First-principles data

rutile OsO2
functional: DFT-LDA
density of states within about 0.2 eV of the Fermi energy: 0.527 states/eV per atom

BaSrO4 (No. 5), on the lattice of SrCaO4
functional: DD-RSH-CAM
calculated bandgap: 6.08 eV